First-principles data

chromium(III) nitride (I4/mmm) | DFT (PBEsol) | largest spin moment on one atom 2.167 μB [lab value: CrN (NaCl type): ordered moment 2.4 μB (for Cr, low temperature, neutron diffraction)]